At the r2SCAN+rVV10 level, the (010) face of CsCuPo3Th (space group Cmcm, orthorhombic) shows a surface energy σ of 0.31 J m⁻².

According to r2SCAN, the (001) face of As5BGe10Ir4Ni12 (space group P1, triclinic) (nonmagnetic calculation) has a surface energy σ of 1.08 J m⁻².

According to r2SCAN, the (0001) surface of CsLuAu2Sb2 (space group P63/mmc) (another cut) has a surface energy σ of 0.52 J m⁻².

At the r2SCAN level, the (311) face of ordered Sc3In0.5Ga0.5 (space group Fm-3m, cubic) shows a surface energy σ of 1.37 J m⁻².